DFT results

rhombohedral Ge2HfTiO6(11-20) surface [No. 160], 8.4 Å thick / r2SCAN / E_vac − E_VBM 4.44 eV
ScIn2AlO6 [R3], neutral In-on-Al antisite, 40-atom cell, from the pure elements / PET-OMat-S (machine-learned potential) / defect formation energy 3.88 eV
GdFeC2 [Amm2], (010) surface, 13.5 Å film / PBEsol (remark: doubtful) / calculated electronic band gap 0.00 eV
monoclinic Ge3Te4 [No. 12] / r2SCAN / average bond length from Ge to its 6 closest atoms 2.918 Å
rhombohedral BaOsF6(11-20) surface [No. 166], 11.3 Å thick / r2SCAN+rVV10 / conduction band minimum below the vacuum level 5.25 eV
monoclinic Fe11RuSi2 [No. 8], small pair separation / r2SCAN / minimum distance between the two ruthenium atoms 2.588 Å
Sb2Te3, substitutional chlorine impurity at the tellurium site (Cl_{Te}) (3-fold site) in a sheet, 1-in-36 replacement / r2SCAN (remark: doubtful) / WF 4.27 eV
BeAg2SnS4 [I-42m], Bi substituting for Sn, 1 in 4 / r2SCAN+D3(BJ)+SOC (remark: doubtful: it includes the strain energy of another functional's geometry) / substitutional energy 1.59 eV